Q: What does SOGGA give for PtCu6 in #139?
A: The density of states within about 0.4 eV of the Fermi level is 0.395 states/eV per atom.

Task: estimate the PBEsol result for the point defect Ga_Ge (next to 5 Ge, 2 Ta and 3 W) in Ta2WGe6 in #21 (1 out of 24).
Answer: density of states within about 0.4 eV of the Fermi level 0.327 states/eV per atom